Potassium diffusing by the vacancy mechanism in niobium carbide (NbC) (#225) (on Nb's site, paired with a vacancy of Nb) was studied in r2SCAN, where its Bader charge on K at the saddle point equals 0.59 e, its magnetic moment of K at the transition state equals 0 μ_B, its saddle-point relaxation volume equals 7.5 Å^3, its shortest K-C interatomic distance at the saddle point equals 2.44 Å and its shortest K-Nb interatomic distance at the saddle point equals 2.85 Å.